{"formula": "ordered GaP0.2As0.6Sb0.2", "sg": "Cm, No. 8", "xc": "r2SCAN meta-GGA", "volume [Å³ per atom]": 23.3}
{"formula": "HgSnBi2", "sg": "Fm-3m", "case": "(110) surface, 8.1 Å film", "xc": "PET-OMAD-S (machine-learned potential)", "surface energy [J/m²]": 0.34}
{"formula": "Bi1 Ca1 F1 Se2", "sg": "P4/nmm, No. 129", "xc": "SevenNet-l3i5+D3(BJ) (machine-learned potential)", "volume [Å³ per atom]": 23.3}
{"formula": "Cu1 Rh2 W1", "sg": "I4/mmm, No. 139", "xc": "DFT (PBEsol)", "elastic constant C13 [GPa]": 242.8, "elastic constant C33 [GPa]": 414.0, "elastic constant C44 [GPa]": 149.5, "Poisson's ratio (Hill average)": 0.320, "longitudinal speed of sound in a polycrystal [km/s]": 5.634, "transverse speed of sound in a polycrystal [km/s]": 2.902}
{"formula": "As3 Nb2", "sg": "C2/m, No. 12", "xc": "r2SCAN meta-GGA", "volume [Å³ per atom]": 19.4}
{"formula": "Hf1 O1 Zr1", "sg": "P3m1, No. 156", "case": "neutral V_O defect, 27 atoms per supercell", "xc": "r2SCAN meta-GGA", "density of states within about 0.4 eV of the Fermi level [states/eV per atom]": 0.337}
{"formula": "Al1 Co2 Mo1", "sg": "P4/mmm, No. 123", "xc": "DFT (PBEsol)", "volume [Å³ per atom]": 11.9}
{"formula": "In1 Ti5", "sg": "P-62m, No. 189", "case": "neutral V_Ti defect (next to 2 In and 10 Ti), In-rich case, periodic cell with 36 atoms", "xc": "r2SCAN meta-GGA", "defect formation energy [eV]": 1.90}
{"formula": "YNi3Si3", "sg": "I4/mmm", "case": "Au substituting for Ni (5-fold site), 1 in 12", "xc": "HSE06 hybrid DFT", "substitution energy [eV]": 1.20}
{"formula": "ordered Ba3Hf1.5Zr0.5O7", "sg": "Amm2, No. 38", "xc": "DFT (PBEsol)", "energy of mixing from Ba3Hf2O7 and Ba3Zr2O7 in the I4/mmm structure [meV/atom]": 0.097}
{"formula": "CsSnF3", "sg": "Pnma", "case": "(010) surface, 6.8 Å film", "xc": "HSE06 hybrid DFT", "ionization potential [eV]": 5.06}
{"formula": "Ba5 Bi2 P1", "sg": "P-1, No. 2", "case": "C_P defect, site fraction 1/4", "xc": "r2SCAN+rVV10+SOC", "remark": "doubtful: it includes the strain energy of another functional's geometry", "substitution energy [eV]": 4.50}